First-principles data

formula & space group & case & theory & remark & result \\
\hline
w-aluminum nitride & - & zirconium-magnesium pair ($\mathrm{Zr_{Al}}$–$\mathrm{Mg_{Al}}$), charge +1, spin 1/2, about Cs symmetry, nucleus: Zr with 5 N at 2.03 to 2.91 Å, part of the defect, 5.03 Å from the atom with the most spin & PBEsol on HSE06 geometries & the isotropic part is numerically unsure by about 3 MHz; rough, as it's sensitive to the k-mesh; the isotropic part lacks core polarization & ⁹¹Zr isotropic hyperfine coupling constant -4.32 MHz \\
CoSi2 & Fm-3m & interstitial P, most stable site, P takes a site of Co and pushes that atom out, P next to 1 Co and 8 Si, host Co displaced off the lattice sites, P taken from P2 gas & PBEsol on rescaled r2SCAN geometries & not checked against measurements & dissolution energy neglecting zero-point vibrations -0.20 eV; solution energy including r2SCAN zero-point energy -0.16 eV \\
rutile SnO2 & P42/mnm & Pt on Sn's site & DD-RSH-CAM & - & Pt–O nearest-neighbour bond length for charge +1 1.92 Å; magnitude of the Pt displacement from its lattice site for defect charge +1 0.01 Å; Pt–O nearest-neighbour bond length for charge 0 2.01 Å; magnitude of the Pt displacement from its lattice site for defect charge 0 0.00 Å \\
non-crystalline In–Ga–Zn oxide with [In]:[Ga]:[Zn] = 3:2:1 & - & O atom (bonded to 1 In and 3 Ga; 3.63 Å from the defect) at an O vacancy holding two H (charge 0; as two H on metals; the missing O was bonded to 2 In and 2 Ga; nearest metals Ga at 1.6 Å, Ga at 1.9 Å, In at 2.9 Å, In at 3.4 Å and In at 3.5 Å) & LAK on r2SCAN geometries & such values missed their lab check; a learned potential made the glass; includes a lasting rearrangement of the glass & ¹⁷O quadrupolar coupling constant C_Q 1.82 MHz \\
reaction Sc(Me-amd)Cp2* → Sc(cyclo[CCHCHCHCH])(Me-amd)(Cp)* + H* on Al/Sc-terminated Al3Sc(111) precovered with 2.5 CH3CH(CH2)CH3 per nm² & - & 2.03 nm² cell, Me-amd: N,N'-dimethylacetamidinate & harmonic transition-state theory on optB88-vdW//rev-vdW-DF2 & the same calculation in rev-vdW-DF2 missed its lab check on clean surfaces' barriers; any barrier to entering the layer is left out; may be too fast, as any rise to the separated fragments isn't counted & log10 of the reactive sticking probability at 300 °C, assuming no blocking by the layer -2.7 \\
surface reaction CH$_3$CH$_2$CH$_3$_ads → CH$_3$CHCH$_3$_ads + H_ads on single-crystal W(110) & - & - & RPBE//rev-vdW-DF2 & not checked against measurements & reaction energy relative to isolated adsorbed species, without coadsorbate interactions -0.04 eV \\
PtAl2 & Fm-3m & free-standing 1.25 nm thick (110) film, 6 atomic layers, 300 K, current along [001] & PBEsol on rescaled r2SCAN geometries & not checked against measurements & ballistic conductance per unit width at E − E$_F$ = -0.2 eV 13.0 G₀/nm; ballistic conductance per unit width at E − E$_F$ = -0.1 eV 12.9 G₀/nm; ballistic conductance per unit width at E − E$_F$ = +0.1 eV 11.4 G₀/nm; ballistic conductance per unit width at E − E$_F$ = +0.2 eV 10.8 G₀/nm \\
4H-silicon carbide & - & fluorine-magnesium pair ($\mathrm{F_{i}}$–$\mathrm{Mg_{Si}}$), 4H polytype, charge 0, spin 1/2, on the quasi-cubic site of Si, about Cs symmetry, nucleus: C with 4 Si at 1.87 to 1.90 Å, 2.8 Å from the atom with the most spin, mean of 2 alike & r2SCAN on HSE06 geometries & in a test radical the isotropic part was over 25% off the all-electron value & ¹³C Fermi contact term a 15.8 MHz; anisotropic ¹³C HFC A$_{aniso}$ (A∥ = A$_{iso}$ + 2A_aniso) 5.77 MHz \\
alpha-aluminium oxide & R$\bar{3}$c & tantalum on the aluminum site, charge 0, spin 1, about C3 symmetry, nucleus: Al with 6 O at 1.84 to 2.00 Å, 3.5 Å from the atom with the most spin, mean of 3 alike & r2SCAN on HSE06 geometries & - & quadrupole coupling constant C$_Q$(²⁷Al) -4.86 MHz; Voronoi atomic spin population ρ 0.004 electrons \\
otherwise clean Si0.75Ge0.25(001)-2×1 & - & band of the bend of SiH bonded to three Si (2 modes per cell) at the reacting site before the step Cl* + H* → HCl(g) (at the two atoms of one dimer (Si-Cl and Si-H)), 2.4 nm² cell & PBEsol & not checked against measurements; rough, from few k-points & infrared intensity per cell, sum of the two in-plane polarizations 820 km/mol \\
cation–anion codoped Pca2₁ Hf$_{0.5}$Zr$_{0.5}$O$_2$ (Al on 3.12% of cation sites, H on 1.56% of anion sites) & - & stress-free, one quasi-random Zr16Hf15AlO63H cell & PBEsol & - & mean static relative permittivity at constant strain 24.1; static k value along the long a-axis at fixed strain 20.9; low-frequency dielectric constant along [010], clamped cell 26.6; ε$_c$ at fixed strain (static, polar axis) 24.8 \\
amorphous InGaZnO4 of low density (5.24 g/cm³) & - & O atom (bonded to 1 In, 1 Ga and 1 Zn; 3.02 Å from the defect) at an O vacancy with one H 2.8 Å away (charge -1; as H on metal; the missing O was bonded to 2 Ga and 2 Zn; the metals nearest to the vacant site are Ga at 1.5 Å, Ga at 1.6 Å, Zn at 2.5 Å, Zn at 2.8 Å and Ga at 3.6 Å) & HSE06 on r2SCAN geometries & such values missed their lab check; a learned potential made the glass; metals trap two of the electrons, and in HSE06 such forms are almost never as stable as charge +1; the sign means little, as η is near 1 & ¹⁷O quadrupolar coupling constant C_Q -4.41 MHz \\
gas-phase oxidative addition Ir(Me-amd)(CO) + H2 → IrH2(Me-amd)(CO) & - & Me-amd: N,N'-dimethylacetamidinate & ωB97M-V//ωB97X-D3(BJ) & - & Eckart tunneling correction factor for the highest transition state at 100 °C 1; Eckart tunneling correction factor for the highest transition state at 200 °C 1; Eckart tunneling correction factor for the highest transition state at 300 °C 1; Eckart tunneling correction factor for the highest transition state at 400 °C 1 \\
zincblende SiGe & - & phosphorus-phosphorus pair ($\mathrm{P_{Si}}$–$\mathrm{P_{Ge}}$), an ordered alloy, charge +1, spin 1/2, about C3v symmetry, nucleus: Si with 4 Ge at 2.39 to 2.40 Å, 3.87 Å from the atom with the most spin, mean of 3 alike & PBEsol on HSE06 geometries & - & Voronoi atomic spin population ρ 0.021 electrons \\
gaseous Si(GeH3)(OMe)3 & - & name: (germyl)trimethoxysilane & G0W0@ωB97X-D3(BJ)//ωB97X-D3(BJ) & - & binding energy of the occupied level numbered 13 from the HOMO, degenerate sets counted once 18.7 eV \\
a shorted capacitor of polar (Pca21) Hf0.5Zr0.5O2 (001) between NiO2-ended LaNiO3(001) electrodes & - & 8 cation planes thick, ordered alloy, cubic perovskite LaNiO3 strained to fit the film, abrupt single-domain model, polarization counted from cubic fluorite & LDA on r2SCAN+rVV10 geometries & not checked against measurements; the electrode is strained by up to 6.2%; an electrode reconstructed; a band edge is near the Fermi level in r2SCAN+rVV10, so carriers may spill into the film & E$_⊥$ in the film (normal to the film plane, negative if opposing P) 0.0 MV/cm \\